DFT results

When MnNi₃Te₂Se₂ (Cmm2, #35) is calculated with GGA-PBEsol, the bulk modulus B is 57 GPa.
We ran HSE03+SOC on BaIn₆Sn₂ (P4/mmm, #123) and found that its theoretical bandgap energy is 0.00 eV.
We ran r2SCAN+D3(BJ) on MoReSe₄ (P2₁/m, #11) and found that its mean density of states in a window of roughly ±0.4 eV centred on EF is 0.302 states/eV per atom.
When PtHgF₆ (R-3, #148) (uniaxial strain ε = -1.6% along [0001]) is calculated with HSE, the theoretical bandgap energy is 3.68 eV.
When CsMnFeO₆ (P-31m, #162) is calculated with MS0 (remark: not the ground state), the mean density of states in a window of roughly ±0.4 eV centred on EF is 0.456 states/eV per atom, the spin polarization near EF is 40.41 % and the maximum local spin moment is 2.106 μB.
We ran LDA on Ge₆O (P-31m, #162) (remark: doubtful: it includes the strain energy of another functional's geometry) and found that its enthalpy of formation is 0.05 eV per atom.
When MnRuRhGa (R3m, #160) is calculated with HSE (remark: doubtful: it includes the strain energy of another functional's geometry), the enthalpy of formation is -0.57 eV per atom.
When RbTaBr₆ (R-3m, #166) is calculated with HSE, the theoretical direct band gap is 3.127 eV.
When Sc₅IrIn₄ (P4/mmm, #123) ((001) in-plane biaxial strain of +1%, no out-of-plane cell relaxation) is calculated with GGA-PBEsol, the mean density of states in a window of roughly ±0.2 eV centred on EF is 0.813 states/eV per atom, the E_strain is 1.924 meV per atom and the average in-plane stress (tensile positive) is 1.634 GPa.
When TiAu5As (P4/mmm) is calculated with PET-OMat-S (machine-learned potential) (remark: without LO-TO splitting), the ω_max(Γ) is 189 1/cm.
When Sc₄TiAsTe₂ (P2/m, #10) is calculated with PBEsol+SOC (remark: not the ground state), the mean density of states in a window of roughly ±0.2 eV centred on EF is 0.713 states/eV per atom, the maximum local spin moment is 1.504 μB and the largest magnitude of the atomic orbital moment μL is 0.023 μB.
When Si₂Te₅ (C2/m, #12) is calculated with HLE17, the mean density of states in a window of roughly ±0.2 eV centred on EF is 0.226 states/eV per atom.